| formula | case | method | remark | Al 2p3/2 binding energy shift relative to the substrate peak [eV] |
|---|---|---|---|---|
| clean α-Al₂O₃(0001) | surface Al atom (bonded to 5 O; 0.6 Å below the adsorbate-free surface's top heavy atom) beside reacted Ta(NMe2)5 (split into C8H24N4Ta (on Al and O) and C2H6N (on Al)), surface coverage 0.73 nm⁻² | HSE06 ΔSCF on r2SCAN+rVV10 geometries | its lab check passed, but had no case like this; other products may be lower | -0.47 |